First-principles data

formula  system  theory  remark  result
clean W(110)  reaction [C2H3O2]* + MoCp2H2 → H* + [C2H3O2]MoH(C5H5)2* (MoCp2H2 = bis(cyclopentadienyl)dihydridomolybdenum) at a full inhibitor layer of acetic acid (bound by AcOH → C2H3O2* + ½ H2; 7.4 per nm²), 1.48 nm² surface unit cell, gas-phase pressure of 10 Pa  transition-state theory on optB88-vdW//r2SCAN+rVV10  not checked against measurements; from a constrained structure, not a true saddle; the final products' energy is unknown; with estimated vibrations  log10 of net reaction events per site per second at 150 °C, disregarding competing reactions -100.6; log10 of net reaction events per site per second at 250 °C, disregarding competing reactions -81.5; log10 of net reaction events per site per second at 350 °C, disregarding competing reactions -68.6
amorphous HfO2 with 6.7 OH per nm²  reaction O-H* + HfCl4 → O-HfCl3* + HCl at a full inhibitor layer of trimethoxy(phenyl)silane (bound by SiPh(OMe)3 + H* → SiC8H11O2* + CH4O; 2.5 per nm²), less one molecule per cell,, 1.19 nm² cell, gas at 10 Pa  transition-state theory on ωB97M-V//r2SCAN+rVV10  not checked against measurements; one patch of a glass that a learned potential made; the reference layer relaxed to a lower form; with estimated vibrations  log10 of net reaction events per site per second at 150 °C, disregarding competing reactions -9.2; log10 of net reaction events per site per second at 250 °C, disregarding competing reactions -4.9; log10 of net reaction events per site per second at 350 °C, disregarding competing reactions -2.0
amorphous Al2O3 with 7.2 OH/nm²  reaction O-H* + SiMe3(NMe2) → O-SiMe3* + HNMe2 (SiMe3(NMe2) = (dimethylamino)trimethylsilane), 1.11 nm² surface unit cell, gas-phase pressure of 10 Pa  transition-state theory on optB88-vdW//r2SCAN+rVV10  r2SCAN+rVV10 missed its lab check on sticking probabilities; a higher saddle may lie on the way; one patch of a glass that a learned potential made; the saddle may be that of another motion; the slab has a lower form  log10 of net reaction events per site per second at 150 °C, disregarding competing reactions 1.3; log10 of net reaction events per site per second at 250 °C, disregarding competing reactions 0.5; log10 of net reaction events per site per second at 350 °C, disregarding competing reactions 0.0; log10 of net reaction events per site per second at 450 °C, disregarding competing reactions -0.3
amorphous SiO2 with 4.1 OH/nm²  reaction O-[C2H6ClSi]* + MoO2Cl2 → O-MoOCl2(O[C2H6ClSi])* at a full inhibitor layer of dichlorodimethylsilane (bound by SiMe2Cl2 + H* → SiC2H6Cl* + HCl; 2.8 per nm²), less one molecule per cell,, 1.45 nm² surface unit cell, gas-phase pressure of 10 Pa  transition-state theory on optB88-vdW//r2SCAN+rVV10  not checked against measurements; an unconfirmed saddle; one patch of a glass that a learned potential made; the product can fall back, so it assumes a further step that takes 1 s; the slab has a lower form; with estimated vibrations  log10 of net reaction events per site per second at 250 °C, disregarding competing reactions -12.2; log10 of net reaction events per site per second at 400 °C, disregarding competing reactions -9.8; log10 of net reaction events per site per second at 550 °C, disregarding competing reactions -10.2